| Formula | Space group | Case | Functional | Remark | Electron-wind parameter K = ρZ_wind for I ∥ jump vector, counted negative when the wind drives the atom along the electron flow [micro-ohm cm] |
|---|---|---|---|---|---|
| Nb | Im-3m | jump of one solute Rh atom into a neighboring Nb vacancy, 2.86 Å jump with fractional vector 0.5, 0.5, 0.5 | r2SCAN + a wind-force scattering model | this method missed its lab check; its sign is often wrong in transition metals | 80 |
| Rh | No. 225 | W solute–vacancy exchange jump into a neighboring Rh site, jump distance 2.69 Å, fractional displacement (0, 0.5, 0.5) | LAK + a wind-force scattering model | the same calculation in r2SCAN missed its lab check; its sign is often wrong in transition metals | 112 |
| Mo3Al | Pm-3n | jump of one host Mo atom into a neighboring Mo vacancy, 3.03 Å jump with fractional vector -0.25, 0.5, -0.25 | PBEsol + a wind-force scattering model | the same calculation in r2SCAN missed its lab check; its sign is often wrong in transition metals | -231 |
| Ru | No. 194 | Ga solute–vacancy exchange jump into a neighboring Ru site, jump distance 2.64 Å, fractional displacement (0.33, 0.67, 0.5) | LAK + a wind-force scattering model | the same calculation in r2SCAN missed its lab check; its sign is often wrong in transition metals | 68 |